Simulation summary

| crystal | space group | theory | ΔE<sub>mix</sub> vs. P63/mmc Si and P63/mmc Sn [meV/atom] |
|---|---|---|---|
| SnSi | Cmc2<sub>1</sub> | optB88-vdW | 165.1 |